## V6FeRu5 in Immm, No. 71
r2SCAN results
site moments (Fe): -2.61 μB

## Cs3Cr2I9 in R-3c
r2SCAN+U+rVV10 results
mean Bader charge (Cs): 0.83 e
mean Bader charge (Cr): 1.26 e
mean Bader charge (I): -0.56 e

## Ca3Au2Si4 in C2/m
r2SCAN results
resistivity times mean free path along worst axis: 58.8 ×10⁻¹⁶ Ω m²

## MnPd9Cu2 in P4/mmm, No. 123
r2SCAN results
log moment slope with log volume: 1.43
hydrostatic bulk modulus: 172 GPa